First-principles data

Crystal & Method & Remark & Log10 of the forward rate constant in s⁻¹ (200 °C, per site at unit coverages) & Log10 of the forward rate constant in s⁻¹ (300 °C, per site at unit coverages) & Log10 of the forward rate constant in s⁻¹ (400 °C, per site at unit coverages) & Log10 of the backward rate constant in s⁻¹ (300 °C, per site at unit coverages) \\
\hline
the reaction MoH* + H* → Mo* + H2* on Mo(321) & harmonic transition-state theory on RPBE//rev-vdW-DF2 & probably too high; no saddle, and the path may rise further & 2.3 & 4.5 & 6.0 & 12.9 \\
reaction Ir(CH$_{2}$CHCH$_{2}$)(CO)$_{3}$* + O* → Ir(CH$_{2}$CCH$_{2}$)(CO)$_{3}$* + OH* on the Ir(211) surface & harmonic transition-state theory on RPBE//rev-vdW-DF2 & the barrier may be far too high, as the path may not begin at the reactant's lowest pose; probably too high; only an estimate, as no saddle converged & 4.1 & 5.9 & 7.1 & -2.1 \\